Simulation summary

## La<sub>2</sub>FePdO<sub>6</sub> (R-3)
GGA-PBEsol results
remark: not the ground state
density of states within about 0.4 eV of the Fermi level: 0.370 states/eV per atom
spin polarisation near the Fermi level: -46.41 %
largest spin moment on one atom: 2.816 μB

## Pt<sub>5</sub>Se<sub>9</sub>Te (P3m1), neutral Se vacancy (site 7 of 9), 45-atom supercell
r²SCAN+D3(BJ) results
density of states within about 0.4 eV of the Fermi level: 0.260 states/eV per atom